Simulation summary

r2SCAN run on orthorhombic Fe2W4Ge [Cmmm, #65] finished: total magnetic moment per atom = 0.00 Bohr magnetons per atom
r2SCAN run on tetragonal Mg8GeSi3O16 [P-4m2, #115] finished: ρ = 3.78 g cm⁻³, energy above the convex hull of competing phases = 43 meV per atom, cohesive energy of the solid = 5.66 eV atom⁻¹
r2SCAN+rVV10 run on CuTiSbS4 [Pnma] finished: ρ = 4.26 g cm⁻³, energy above the convex hull of competing phases = 49 meV per atom, cohesive energy of the solid = 4.25 eV atom⁻¹, DOS(E_F) = 0.07 per eV per atom
r2SCAN run on tetragonal AuLi2F6 [P42/mnm, #136] finished: atomic volume = 11.5 Å^3/atom
r2SCAN+U+rVV10 run on monoclinic ScFeSb2O6 [P21/c, #14] finished: formation energy from the elements = -1.99 eV atom⁻¹
r2SCAN run on tetragonal PtCo2Sb [I-4m2, #119] finished: ρ = 12.60 g cm⁻³, cohesive energy of the solid = 4.38 eV atom⁻¹, DOS(E_F) = 0.504 per eV per atom
r2SCAN+rVV10 run on monoclinic HfNiSe4 [P21/m, #11] finished: max. atomic moment = 1.10 μB, net magnetization = 0.00 T, magnitude of the spin polarization at the Fermi level = 0.00 %, min(E_non-FM) − E_FM = -66 meV per magnetic atom
r2SCAN run on monoclinic BiRuO5H2 [Cc, #9] finished: bulk elastic modulus = 69 GPa
r2SCAN run on SrInGaO4 [Pmn21] finished: atomic volume = 12.1 Å^3/atom
r2SCAN run on monoclinic ZnCdMgO3 [Cc, #9] finished: atomic volume = 13.1 Å^3/atom
r2SCAN run on orthorhombic Al2B5 [Cmmm, #65] finished: formation energy from the elements = -0.03 eV atom⁻¹
r2SCAN+rVV10 run on monoclinic AlMgSb [Cm, #8] finished: formation energy from the elements = -0.23 eV atom⁻¹
r2SCAN run on triclinic Cu2Eu3Se4 [P-1, #2] finished: ρ = 6.58 g cm⁻³, energy above the convex hull of competing phases = 34 meV per atom, cohesive energy of the solid = 4.32 eV atom⁻¹, DOS(E_F) = 0.92 per eV per atom
HSE06 run on CuMn2(PO4)3 [P-1] finished: theoretical E_g = 2.32 eV
r2SCAN+U run on monoclinic PdFeF4 [C2/m, #12] finished: total magnetic moment per atom = 0.00 Bohr magnetons per atom
r2SCAN+rVV10 run on monoclinic Ga2Ni3Sb4 [P21/m, #11] finished: formation energy from the elements = -0.24 eV atom⁻¹
r2SCAN run on monoclinic W2Fe2O9 [P21/m, #11] finished: bulk elastic modulus = 107 GPa
r2SCAN+U+rVV10 run on hexagonal MoFeCl6 [P-62m, #189] finished: atomic volume = 24.8 Å^3/atom
r2SCAN run on Sc6Ge [C2/m] finished: max. atomic moment = 0.29 μB, net magnetization = 0.06 T, magnitude of the spin polarization at the Fermi level = 16 %, min(E_non-FM) − E_FM = 4 meV per magnetic atom
r2SCAN run on monoclinic SnHfBaTe5 [Pm, #6] finished: atomic volume = 36.9 Å^3/atom
r2SCAN+U run on orthorhombic NiCu3O6 [Ibca, #73] finished: ρ = 5.91 g cm⁻³, energy above the convex hull of competing phases = 84 meV per atom, DOS(E_F) = 0.32 per eV per atom
r2SCAN run on rhombohedral Co2FeNb2Sb3 [R3m, #160] finished: total magnetic moment per atom = 0.00 Bohr magnetons per atom
r2SCAN run on tetragonal NiRbO2 [I-42d, #122] finished: bulk elastic modulus = 66 GPa
r2SCAN run on orthorhombic ordered Hf0.5Zr1.5C [Imm2, #44] finished: formation energy from the elements = -0.75 eV atom⁻¹
HSE06 run on monoclinic VTiCl4 [P2/c, #13] finished: theoretical E_g^dir = 2.50 eV
r2SCAN+DMFT at 600 K with a fixed double counting, paramagnetic run on tetragonal AlFe4GeSi3 [P4mm, #99], double counting: fixed, bands: r2scan, kelvin: 600 finished: paramagnetic DMFT band gap = 0.0 eV, correlation-induced mass enhancement calculated with DMFT = 1.22, linear specific-heat coefficient γ (DMFT, per f.u.) = 4.1 mJ/(mol K²), largest persistent on-site moment along one axis in the paramagnetic DMFT solution = 0.09 μB, largest equal-time local moment along one axis in DMFT = 1.59 μB
r2SCAN run on Ag2HfSiO5 [P21/c] finished: formation energy from the elements = -2.25 eV atom⁻¹
r2SCAN+rVV10 run on orthorhombic SnCu3S4 finished: total magnetic moment per atom = 0.00 Bohr magnetons per atom
r2SCAN+U run on rhombohedral AlFeLa2O6 [R-3, #148] finished: formation energy from the elements = -3.26 eV atom⁻¹
r2SCAN run on (1 0 7) tetragonal Rh2CoFe6 surface [I4/mmm, #139] finished: specific surface energy = 2.53 J/m²
r2SCAN+U+rVV10 run on K2NaYAl2V8Si14O46 [P1] (remark: the magnetic order is undecided) finished: total magnetic moment per atom = 0.05 Bohr magnetons per atom
r2SCAN run on orthorhombic Th2BC [Cmcm, #63] finished: ρ = 10.59 g cm⁻³, energy above the convex hull of competing phases = 138 meV per atom, cohesive energy of the solid = 6.71 eV atom⁻¹